Simulation summary

Compound & Symmetry & System & Theory & Remark & Hole effective mass (harmonic mean over directions) [m₀] \\
\hline
KNaRbSb & P6$_{3}$mc, hexagonal & - & TASK & - & 1.068 \\
Pb5GeO8 & P-1 & +2% biaxial strain in the (001) plane & LAK & doubtful & 1.995 \\